Q: What does PBEsol give for Cu₅W (space group P6̄2m) (same cell size and shape as WRu₅)?
A: The resistivity from phonons at 300 K (in the basal plane) is 38.16 μΩ cm, the resistivity from phonons at 300 K (along c) is 43.32 μΩ cm, the electron-phonon coupling constant λ is 0.218 and the electrons' mean free path at 300 K is 6.855 nm.

Q: What does PBEsol give for Au₂Be (space group I4/mmm)?
A: The resistivity from phonons at 300 K (in the basal plane) is 7.086 μΩ cm, the resistivity from phonons at 300 K (along c) is 7.054 μΩ cm, the electron-phonon coupling constant λ is 0.428 and the electrons' mean free path at 300 K is 12.62 nm.

Task: estimate the r2SCAN result for Nb₂PSi (space group P4mm).
Answer: resistivity from phonons at 300 K (in the basal plane) 24.34 μΩ cm, resistivity from phonons at 300 K (along c) 120.4 μΩ cm, electron-phonon coupling constant λ 0.583 and electrons' mean free path at 300 K 4.590 nm

Task: estimate the r2SCAN result for Nb₂Rh (space group I4/mcm).
Answer: resistivity from phonons at 300 K (in the basal plane) 58.95 μΩ cm, resistivity from phonons at 300 K (along c) 61.94 μΩ cm, electron-phonon coupling constant λ 0.590 and electrons' mean free path at 300 K 3.017 nm

Task: estimate the PBEsol result for Au3Si (space group I4/mcm) (on the lattice of Ir3Si).
Answer: resistivity from phonons at 300 K (in the basal plane) 18.33 μΩ cm, resistivity from phonons at 300 K (along c) 13.32 μΩ cm, electron-phonon coupling constant λ 0.621 and electrons' mean free path at 300 K 6.006 nm

Q: What does r2SCAN give for In₃Ir₂Zr₃ (space group P6̄2m)?
A: The resistivity from phonons at 300 K (in the basal plane) is 59.85 μΩ cm, the resistivity from phonons at 300 K (along c) is 13.27 μΩ cm, the electron-phonon coupling constant λ is 0.265 and the electrons' mean free path at 300 K is 8.994 nm.

Task: estimate the r2SCAN result for Al₃NbTi₂ (space group P3̄m1).
Answer: resistivity from phonons at 300 K (in the basal plane) 47.41 μΩ cm, resistivity from phonons at 300 K (along c) 31.30 μΩ cm, electron-phonon coupling constant λ 0.412 and electrons' mean free path at 300 K 4.305 nm

Q: What does r2SCAN give for AuBaPtZn₂ (space group I4mm)?
A: The resistivity from phonons at 300 K (in the basal plane) is 20.31 μΩ cm, the resistivity from phonons at 300 K (along c) is 24.58 μΩ cm, the electron-phonon coupling constant λ is 0.480 and the electrons' mean free path at 300 K is 7.161 nm.

Q: What does PBEsol give for AlMg₂Y₃ (space group P3̄m1) (same cell size and shape as Mg₂Y₃In)?
A: The resistivity from phonons at 300 K (in the basal plane) is 51.77 μΩ cm, the resistivity from phonons at 300 K (along c) is 53.14 μΩ cm, the electron-phonon coupling constant λ is 0.368 and the electrons' mean free path at 300 K is 3.487 nm.

Task: estimate the PBEsol result for Ti3Zr (space group P-6m2) (remark: doubtful).
Answer: resistivity from phonons at 300 K (in the basal plane) 74.25 μΩ cm, resistivity from phonons at 300 K (along c) 146.6 μΩ cm, electron-phonon coupling constant λ 0.746 and electrons' mean free path at 300 K 2.023 nm

Q: What does PBEsol give for AlCoTi (space group I4mm) (-1.5% strain along [001], no Poisson relaxation)?
A: The resistivity from phonons at 300 K (in the basal plane) is 44.04 μΩ cm, the resistivity from phonons at 300 K (along c) is 33.03 μΩ cm, the electron-phonon coupling constant λ is 0.477 and the electrons' mean free path at 300 K is 3.697 nm.

Q: What does PBEsol give for RhSc₃Si₂Y₃ (space group P6̄2m) (remark: doubtful)?
A: The resistivity from phonons at 300 K (in the basal plane) is 337.8 μΩ cm, the resistivity from phonons at 300 K (along c) is 259.8 μΩ cm, the electron-phonon coupling constant λ is 0.890 and the electrons' mean free path at 300 K is 1.021 nm.

Q: What does PBEsol give for niobium indium carbide (space group R3m)?
A: The resistivity from phonons at 300 K (in the basal plane) is 13.62 μΩ cm, the resistivity from phonons at 300 K (along c) is 53.62 μΩ cm, the electron-phonon coupling constant λ is 0.287 and the electrons' mean free path at 300 K is 8.973 nm.

Q: What does r2SCAN give for TiInSb (space group P4/nmm)?
A: The resistivity from phonons at 300 K (in the basal plane) is 46.05 μΩ cm, the resistivity from phonons at 300 K (along c) is 75.93 μΩ cm, the electron-phonon coupling constant λ is 0.951 and the electrons' mean free path at 300 K is 2.519 nm.

Q: What does PBEsol give for LuAgSn (space group P63mc) (on the lattice of ScAgSn)?
A: The resistivity from phonons at 300 K (in the basal plane) is 14.80 μΩ cm, the resistivity from phonons at 300 K (along c) is 41.74 μΩ cm, the electron-phonon coupling constant λ is 0.099 and the electrons' mean free path at 300 K is 25.44 nm.

Task: estimate the r2SCAN result for NPTi₂ (space group R3m) (remark: doubtful).
Answer: resistivity from phonons at 300 K (in the basal plane) 21.55 μΩ cm, resistivity from phonons at 300 K (along c) 27.54 μΩ cm, electron-phonon coupling constant λ 0.089 and electrons' mean free path at 300 K 28.32 nm

Task: estimate the r2SCAN result for RhAl6Ge2 (space group P-62m).
Answer: resistivity from phonons at 300 K (in the basal plane) 22.94 μΩ cm, resistivity from phonons at 300 K (along c) 9.156 μΩ cm, electron-phonon coupling constant λ 0.363 and electrons' mean free path at 300 K 13.37 nm

Task: estimate the r2SCAN result for Al₇MgY₂ (space group P4̄m2).
Answer: resistivity from phonons at 300 K (in the basal plane) 41.50 μΩ cm, resistivity from phonons at 300 K (along c) 34.22 μΩ cm, electron-phonon coupling constant λ 0.554 and electrons' mean free path at 300 K 5.088 nm

Q: What does r2SCAN give for C₄Hf₃Zr (space group P4/mmm)?
A: The resistivity from phonons at 300 K (in the basal plane) is 15.77 μΩ cm, the resistivity from phonons at 300 K (along c) is 14.77 μΩ cm, the electron-phonon coupling constant λ is 0.192 and the electrons' mean free path at 300 K is 22.29 nm.

Task: estimate the PBEsol result for Ag₅Ti (space group P6̄2m) (same cell size and shape as ScAg₅).
Answer: resistivity from phonons at 300 K (in the basal plane) 27.20 μΩ cm, resistivity from phonons at 300 K (along c) 30.96 μΩ cm, electron-phonon coupling constant λ 0.349 and electrons' mean free path at 300 K 4.992 nm

Q: What does r2SCAN give for Y2IrNi3 (space group R-3m) (on the lattice of Sc2IrNi3)?
A: The resistivity from phonons at 300 K (in the basal plane) is 28.02 μΩ cm, the resistivity from phonons at 300 K (along c) is 30.11 μΩ cm, the electron-phonon coupling constant λ is 0.414 and the electrons' mean free path at 300 K is 3.934 nm.

Q: What does r2SCAN give for Ni₂P₂Ta (space group P3̄m1)?
A: The resistivity from phonons at 300 K (in the basal plane) is 25.28 μΩ cm, the resistivity from phonons at 300 K (along c) is 18.70 μΩ cm, the electron-phonon coupling constant λ is 0.476 and the electrons' mean free path at 300 K is 4.764 nm.

Task: estimate the PBEsol result for VB3 (space group R-3m) (on the lattice of WB3).
Answer: resistivity from phonons at 300 K (in the basal plane) 45.62 μΩ cm, resistivity from phonons at 300 K (along c) 45.35 μΩ cm, electron-phonon coupling constant λ 0.739 and electrons' mean free path at 300 K 2.830 nm

Task: estimate the r2SCAN result for Al4Si (space group I4/m).
Answer: resistivity from phonons at 300 K (in the basal plane) 5.186 μΩ cm, resistivity from phonons at 300 K (along c) 4.957 μΩ cm, electron-phonon coupling constant λ 0.675 and electrons' mean free path at 300 K 11.40 nm

Task: estimate the r2SCAN result for ZrRuCoSi2 (space group I-4m2).
Answer: resistivity from phonons at 300 K (in the basal plane) 24.29 μΩ cm, resistivity from phonons at 300 K (along c) 11.32 μΩ cm, electron-phonon coupling constant λ 0.280 and electrons' mean free path at 300 K 8.279 nm

Task: estimate the PBEsol result for HfZrMo2 (space group P4/mmm) (remark: doubtful).
Answer: resistivity from phonons at 300 K (in the basal plane) 32.71 μΩ cm, resistivity from phonons at 300 K (along c) 30.94 μΩ cm, electron-phonon coupling constant λ 1.965 and electrons' mean free path at 300 K 1.613 nm

Task: estimate the r2SCAN result for AsGa₂N (space group P3m1) (biaxially strained by -0.5% in the (0001) plane).
Answer: resistivity from phonons at 300 K (in the basal plane) 36.84 μΩ cm, resistivity from phonons at 300 K (along c) 58.56 μΩ cm, electron-phonon coupling constant λ 0.248 and electrons' mean free path at 300 K 15.07 nm

Q: What does r2SCAN give for SrAlPd2Ga (space group I-4m2)?
A: The resistivity from phonons at 300 K (in the basal plane) is 10.74 μΩ cm, the resistivity from phonons at 300 K (along c) is 33.50 μΩ cm, the electron-phonon coupling constant λ is 0.445 and the electrons' mean free path at 300 K is 8.506 nm.

Task: estimate the r2SCAN result for SrLaAu2Sb2 (space group P-3m1).
Answer: resistivity from phonons at 300 K (in the basal plane) 128.0 μΩ cm, resistivity from phonons at 300 K (along c) 766.1 μΩ cm, electron-phonon coupling constant λ 0.900 and electrons' mean free path at 300 K 2.168 nm

Q: What does PBEsol give for RuTa₂ (space group P3̄m1)?
A: The resistivity from phonons at 300 K (in the basal plane) is 13.48 μΩ cm, the resistivity from phonons at 300 K (along c) is 11.86 μΩ cm, the electron-phonon coupling constant λ is 0.302 and the electrons' mean free path at 300 K is 12.66 nm.

Task: estimate the PBEsol result for Mo₂N₄TaW (space group P3̄m1) (under 12 GPa pressure).
Answer: resistivity from phonons at 300 K (in the basal plane) 9.127 μΩ cm, resistivity from phonons at 300 K (along c) 40.62 μΩ cm, electron-phonon coupling constant λ 0.566 and electrons' mean free path at 300 K 7.096 nm

Task: estimate the r2SCAN result for Al₅Mo (space group P6̄2m).
Answer: resistivity from phonons at 300 K (in the basal plane) 38.99 μΩ cm, resistivity from phonons at 300 K (along c) 20.90 μΩ cm and electrons' mean free path at 300 K 4.920 nm